Calculations on BaSn2O3 in Pca21 with rMS-RPBEl (remark: doubtful: it includes the strain energy of another functional's geometry) yield a formation energy of -1.67 eV per atom.
With rVV10, we obtain for Hf3S3Se5Ti in Pm a formation energy of -1.37 eV per atom.
Calculations on CuGaPt4 in C2/m with r2SCAN yield a formation energy of -0.36 eV per atom.
With PBEsol, we obtain for CdHg2S4Zn in Cm a formation energy of -0.43 eV per atom.
Calculations on PtS4Se2Sn2 in Cm with vdW-DF-cx (remark: doubtful: it includes the strain energy of another functional's geometry) yield a formation energy of -0.47 eV per atom.
With MACE-MPA-0 (machine-learned potential), we obtain for Tl2LiAgI2Cl2 in Pmm2 a formation energy of -0.96 eV per atom.
Calculations on Pd6AuIn8 in R-3 with HSE06 (remark: doubtful: it includes the strain energy of another functional's geometry) yield a formation energy of -0.61 eV per atom.
With r2SCAN-L, we obtain for Ni2P2Sr in I4/mmm (remark: doubtful: it includes the strain energy of another functional's geometry) a formation energy of -0.82 eV per atom.
Calculations on Ti5Sn in Cmmm with SOGGA (remark: doubtful: it includes the strain energy of another functional's geometry) yield a formation energy of -0.23 eV per atom.
With PBEsol, we obtain for In5CP4 in I4/m a formation energy of 0.32 eV per atom.
With r2SCAN, we obtain for a two-dimensional structure of Pt3S5Se5Ti2 in Cm (1 ML) (remark: doubtful: it includes the strain energy of another functional's geometry) a formation energy of -0.81 eV per atom.
With PBEsol, we obtain for Au2Mn2NNi4 in I4/mmm (remark: not the ground state) a formation energy of -0.08 eV per atom.
With PET-MAD-S 1.6+D3(BJ) (machine-learned potential), we obtain for Cd4SeTe4Zn in I-4m2 a formation energy of -0.58 eV per atom.
With optB88-vdW, we obtain for Ga2Mg3Pd3 in Cmcm (remark: doubtful: it includes the strain energy of another functional's geometry) a formation energy of -0.57 eV per atom.
With PBEsol, we obtain for CuSn2 in Fm-3m a formation energy of -0.01 eV per atom.
Calculations on LiPSr in P63/mmc with PET-MAD-S 1.6 (machine-learned potential) yield a formation energy of -1.17 eV per atom.
With PBEsol, we obtain for Ge2TiZr3 in Fmm2 a formation energy of -0.73 eV per atom.
With OFR2, we obtain for marcasite-type N2Ru a formation energy of 0.08 eV per atom.
Calculations on BaIn2Po4 in I422 with PBEsol yield a formation energy of -0.56 eV per atom.
With LDA, we obtain for RuCo2AlC in P4/mmm (remark: doubtful: it includes the strain energy of another functional's geometry) a formation energy of -0.26 eV per atom.
Calculations on Mo2TaW in Imm2 with r2SCAN yield a formation energy of -0.13 eV per atom.
Calculations on IrNb8 in Fmmm with PET-OMAD-S (machine-learned potential) yield a formation energy of -0.16 eV per atom.
With r2SCAN+rVV10, we obtain for a two-dimensional structure of Mo3S3SeTe2 in Cm (1 ML) (remark: doubtful: it includes the strain energy of another functional's geometry) a formation energy of -0.65 eV per atom.
Calculations on AgBi2CuIn12 in I4/mmm with PBEsol yield a formation energy of 0.07 eV per atom.
Calculations on Al3Cd2Ir2Sn in Cm with r2SCAN yield a formation energy of -0.40 eV per atom.
With TM, we obtain for vacancy-ordered double perovskite Cl6K2Ti in Fm-3m (remark: doubtful: it includes the strain energy of another functional's geometry) a formation energy of -1.93 eV per atom. Measurements on it find a formation enthalpy of -1747 kJ/mol.
Calculations on La6CSb2 in Fm-3m with PBEsol yield a formation energy of -0.60 eV per atom.
Calculations on Co2Ga5Sr in Immm with r2SCAN yield a formation energy of -0.30 eV per atom.
Calculations on orthorhombic AgGaS2 with PBEsol yield a formation energy of -0.53 eV per atom. In experiments on AgGaS2 (I-42d), the formation enthalpy is -302.8 kJ/mol (298 K, EMF).
With LDA, we obtain for a two-dimensional structure of Co2NiTe6 in P-31m (1 ML) a formation energy of -0.12 eV per atom.
Calculations on Au4In5Sn3 in R3m with SevenNet-0 (machine-learned potential) yield a formation energy of -0.23 eV per atom.
With PBEsol, we obtain for Cd5S2SeTe3Zn in Cm a formation energy of -0.47 eV per atom.